Simulation summary

ordered BeCd0.5Zn1.5Te3 [P3m1]
functional: DFT-PBEsol
elastic constant C13: 30.01 GPa
elastic constant C33: 103.1 GPa
elastic constant C44: 21.61 GPa
Poisson's ratio (Hill average): 0.291
longitudinal speed of sound in a polycrystal: 3.861 km/s
transverse speed of sound in a polycrystal: 2.096 km/s

LiCdSBr [P3m1]
functional: v2-sregTM
remark: doubtful
hole mass (harmonic mean over directions): 0.480 m_e